Calculated properties

Mo2SSe3 (space group P2/m, no. 10), nanosheet, 1 layer thick; DFT-PBE; theoretical minimum vertical band gap 1.596 eV
(010)-oriented AlGa3Sb4 surface (space group Cm, no. 8), t_film = 10.8 Å; DFT-PBE (remark: doubtful: it includes the strain energy of another functional's geometry); surface energy per unit area 0.47 J/m^2